First-principles data

InGa3Se4 (Cm, #8)
functional: SevenNet-l3i5+D3(BJ) (machine-learned potential)
bulk modulus B0: 32 GPa

MgSiSbAs (I212121, #24)
functional: PBEsol
bulk modulus B0: 52 GPa

WPt5 (Cmmm, #65)
functional: EAM (force field)
bulk modulus B0: 229 GPa

Ta2Ni3Al (P63/mmc, #194)
functional: EAM (force field)
bulk modulus B0: 144 GPa

YPt2Al (P63/mmc, #194)
functional: PBEsol
bulk modulus B0: 143 GPa

Ca2AuP (Cm, #8)
functional: r²SCAN
bulk modulus B0: 40 GPa

BaSr2Zn3O6 (C2, #5)
functional: MACE-MPA-0 (machine-learned potential)
bulk modulus B0: 82 GPa

Zr2Ti4VN7 (Imm2, #44)
functional: PBEsol
bulk modulus B0: 288 GPa

CoAgCu4 (P4mm)
functional: PBEsol
bulk modulus B0: 164 GPa

Sc4Y4As4BiSb3 (R3m, #160)
functional: PET-OMat-S (machine-learned potential)
bulk modulus B0: 67 GPa

Cu2ZrSTe2 (C2/m, #12)
functional: PBEsol
bulk modulus B0: 51 GPa

In3PAs2 (Imm2, #44)
functional: PET-MAD-S 1.6 (machine-learned potential)
bulk modulus B0: 58 GPa

SrMgAgSn2 (I-4m2, #119)
functional: PBEsol
bulk modulus B0: 50 GPa

W3MoCr2 (P4/mmm, #123)
functional: PET-OMat-S (machine-learned potential)
bulk modulus B0: 268 GPa

VMnRuCo (F-43m, #216)
functional: PET-OMat-S (machine-learned potential)
bulk modulus B0: 218 GPa

Rh2NiGe (Fm-3m, #225)
functional: PBEsol
bulk modulus B0: 240 GPa

ZrMoHfTaC2N2 (C2/m, #12)
functional: PET-MAD-S 1.6 (machine-learned potential)
bulk modulus B0: 245 GPa

CsClF6 (R-3, #148)
functional: PBEsol
bulk modulus B0: 10 GPa

LaPtGa3 (I4mm, #107)
functional: MACE-MPA-0 (machine-learned potential)
bulk modulus B0: 84 GPa

TiVO4 (P21/m)
functional: PBEsol
bulk modulus B0: 70 GPa

In3Al2PSb4 (R3m, #160)
functional: PET-MAD-S 1.6 (machine-learned potential)
bulk modulus B0: 49 GPa

RhAuGa3 (C2/m, #12)
functional: PBEsol
bulk modulus B0: 113 GPa

Ni3GeSi (P-6m2, #187)
functional: SevenNet-0 (machine-learned potential)
bulk modulus B0: 172 GPa

Zr3Ta2AlC2 (P3m1)
functional: SevenNet-0 (machine-learned potential)
bulk modulus B0: 131 GPa

BaSr3In4P4 (I4mm, #107)
functional: PBEsol
bulk modulus B0: 38 GPa

ScFe3 (R-3m)
functional: MACE-MPA-0 (machine-learned potential)
bulk modulus B0: 120 GPa

CaSnSe2 (P4/mmm, #123)
functional: vdW-DF2
bulk modulus B0: 43 GPa

Ca3LaRh4Sn8 (Cm, #8)
functional: PET-OMat-S (machine-learned potential)
bulk modulus B0: 65 GPa

MgHf3Pt2 (Pmc21, #26)
functional: MACE-MPA-0 (machine-learned potential)
bulk modulus B0: 127 GPa

Ir4SiGe (Pmn21, #31)
functional: MACE-MPA-0 (machine-learned potential)
bulk modulus B0: 332 GPa

In4AlAsSb4 (Imm2, #44)
functional: PBEsol
bulk modulus B0: 47 GPa

Mg3NiO4 (Cmmm, #65)
functional: MACE-MPA-0 (machine-learned potential)
bulk modulus B0: 159 GPa